1. a-In2O3, In atom (neighbours O at 2.14, 2.17, 2.18, 2.25 and 2.28 Å; H at 1.85 Å; nearest metal In at 3.21 Å; 1.85 Å from the defect) at interstitial H (charge -1; as H on metal; nearest metals In at 1.9 Å, In at 2.8 Å, In at 2.8 Å, In at 3.1 Å and In at 3.5 Å): r²SCAN (remark: such values missed their lab check, which had only other elements; a learned potential made the glass; usually not the lowest form at this charge; the sign means little, as η is near 1) ¹¹⁵In NMR quadrupolar coupling parameter C_Q 84 MHz, EFG asymmetry parameter η 0.87
2. Co (space group P63/mmc, No. 194), under (10-10)[-12-10] shear, all other stress components relaxed: GGA-PBEsol ΔV/V_0 at shear strain γ = 1.4% 0.0 %, ΔV/V_0 at shear strain γ = 3.5% 0.1 %, ΔV/V_0 at shear strain γ = 7% 0.3 %, ΔV/V_0 at shear strain γ = 10.5% 0.6 %, ΔV/V_0 at shear strain γ = 12.2% 0.8 %, ΔV/V_0 at shear strain γ = 14% 1.0 %
3. Mo2C (space group Pbcn, No. 60), Ti(Mo) defect: r²SCAN QTAIM atomic charge q(Ti) 1.48 e, magnetic moment on the Ti atom 0 Bohr magnetons, relaxation volume ΔV_rel 0.0 Å^3, minimum Ti-C distance 2.10 Å
4. amorphous InGaZnO_x (In/Ga/Zn molar ratio 5/1/6), O atom (bonded to 1 In and 3 Zn; 2.69 Å from the defect) at interstitial H (charge -1; as H on metal; nearest metals In at 1.9 Å, In at 2.1 Å, Zn at 2.7 Å, Zn at 2.9 Å and In at 3.1 Å): r²SCAN (remark: such values missed their lab check; a learned potential made the glass; usually not the lowest form at this charge) ¹⁷O quadrupolar coupling constant C_Q 1.78 MHz, EFG asymmetry parameter η 0.78
5. beta-Si3N4 (space group P63/m, No. 176), Mg(Si)-C(N), charge 0, spin 1/2, on the N site with 3 Si at a mean 1.73 Å, about C1 symmetry, nucleus: Si with 3 N at 1.71 to 1.73 Å and 1 C at 1.91 Å, 1.91 Å from the atom with the most spin, the lower in isotropic coupling's size of 2 such: PBEsol on HSE06 geometries (remark: the isotropic part lacks core polarization) A_iso(²⁹Si) 10.9 MHz, A_dip(²⁹Si) (A∥ = A_iso + 2A_dip) -1.92 MHz
6. 2H-MoS2, Ta(Mo)-O(S), 2H structure, lattice parameters fixed at measured values, net charge -1: r²SCAN (remark: such values missed their lab check, which had only other elements) initial-state S 2p core-level shift (CLS) in binding energy vs. pristine bulk, mean over 2 atoms 4.0 Å from the defect centre -0.39 eV, initial-state Mo 3d core-level shift (CLS) in binding energy vs. pristine bulk, mean over 2 atoms 4.1 Å from the defect centre -0.49 eV
7. monoclinic (P21/c) ZrO2 with Ge on 6.25% of the cation sites and Sn on 6.25% of the cation sites, stress-free, one quasi-random Zr28Ge2Sn2O64 cell: r2SCAN+rVV10 ⟨Z*⟩ of Ge 4.41 e, ⟨Z*⟩ of Zr 5.27 e, ⟨Z*⟩ of Sn 4.58 e, ⟨Z*⟩ of O -2.58 e
8. monoclinic HfO2 (space group P21/c), S on O's site next to a vacancy of Hf, charge -1, spin 1/2, on the O site with 3 Hf at a mean 2.08 Å, about C1 symmetry, nucleus: O with 3 Hf at 2.06 to 2.11 Å, 3.11 Å from the atom with the most spin: DD-PBE0 on HSE06 geometries (remark: this charge is never the stable one) Fermi contact hyperfine coupling a_iso of ¹⁷O -12.7 MHz, ¹⁷O anisotropic hfi parameter (A∥ − a)/2 -5.10 MHz, oxygen-17 quadrupole coupling constant (QCC) 0.62 MHz, N↑ − N↓ in the atom's Voronoi cell 0.039 electrons
9. initially bare rutile GeO2(110), after replacing 0.9 O per nm² by S, 1.07 nm² surface cell: r2SCAN+rVV10 (remark: sensitive to the slab's thickness) E_VBM − E_vac for the upper half of the slab -7.25 eV, lowest unoccupied state in the upper half of the slab, referenced to the vacuum level -5.95 eV
10. zinc and hafnium co-doped Al0.75Sc0.25N, hexagonal BN-like polymorph with planarity enforced, 4.17% and 4.17% of cation sites respectively, zero stress, one Al32Sc12Hf2Zn2N48 special quasirandom structure (SQS): r2SCAN+rVV10 mean net Bader charge of Al 2.51 e, mean net Bader charge of Hf 2.35 e, mean net Bader charge of Sc 1.88 e, mean net Bader charge of Zn 1.11 e, mean net Bader charge of N -2.29 e
11. unpassivated Ti(0001) surface, reaction SiMe3(NMe2) → SiMe3* + NMe2* (dissociative adsorption), 1.19 nm² surface cell: rev-vdW-DF2//r2SCAN+rVV10 (remark: not checked against measurements; its electronic state is in doubt; may bind too weakly, as it quenches the slab's magnetism in r2SCAN+rVV10; r2SCAN+rVV10's magnetism here may be an artefact) adsorption energy before reaction, E(adsorbed) − E(separated) -1.07 eV
12. N vacancy close to the SiO2/GaN interface for the two polar orientations of GaN, interface 2: N-polar GaN(000-1) against SiO2, site 3.2 Å into GaN with 4 Ga neighbours: HSE (remark: one site in one model; not converged with the cell's size; this method missed its lab check) effective correlation energy U for defect charge q = +2 -0.14 eV, effective correlation energy U for defect charge q = +1 2.24 eV
13. HfZrO4 (space group Pc), La on Zr's site next to Ta on Hf's site, polar orthorhombic phase, Hf and Zr in alternate (001) planes, charge +1, spin 1/2, about C1 symmetry, nucleus: Zr with 7 O at 2.02 to 2.27 Å, 2.12 Å from the atom with the most spin: r2SCAN on HSE06 geometries (remark: a lower, rearranged state exists; the isotropic part is numerically unsure by about 3 MHz; the isotropic part lacks core polarization; in a test radical the isotropic part was over 25% off the all-electron value) isotropic hyperfine parameter a for zirconium-91 12.8 MHz
14. zinc-blende GaAs, Li(i)-Be(Ga), lowest-energy structure taken separately for each charge: DD-r2SCAN P_min (q = 0), lowest principal value of the elastic dipole tensor P_ij (P > 0 for expansion) -3.1 eV, middle principal value of the elastic dipole tensor P_ij at q = 0 (positive = expands the crystal) -2.2 eV, largest principal value of the elastic dipole tensor in charge state 0 (positive for lattice expansion) -2.2 eV
15. Mo3Si (space group Pm-3n), added Cd atom, having taken the site of one Si, which it pushed off: r²SCAN QTAIM atomic charge q(Cd) -0.33 e, magnetic moment on the Cd atom 0 Bohr magnetons, relaxation volume ΔV_rel 27.2 Å^3, minimum Cd-Si distance 2.52 Å, minimum Cd-Mo distance 2.76 Å
16. uncovered (110) face of molybdenum, band of the in-plane vibration of H bonded to three Mo (the 2nd highest in wavenumber of 3 such; 3 modes per cell) at the reacting site after the step SiH2* → SiH* + H* (earlier: SiH4 dissociates at its bond to H, then the fragment gives H to the face), cell area 1.1 nm²: GGA-PBEsol (remark: not checked against measurements; the product may have lower forms) surface-normal component of the infrared intensity per cell 0.1 km/mol